Simulation summary

When unstrained CdO (Fm-3m) is measured, the optical gap is 2.1 eV (mostly optical data, may exceed electronic gap). Within PBEsol+D3(BJ), rhombohedral cadmium oxide in R3m (+2% [0001] uniaxial strain) is found to have a computed band gap of 0.0 eV.